Simulation summary

compound; space group; system; method; remark; hole effective mass (harmonic mean over directions) [m₀]
boehmite (HAlO2); #36; +0.8% isotropic strain within the (010) plane; PBE+D3(BJ); doubtful; 1.120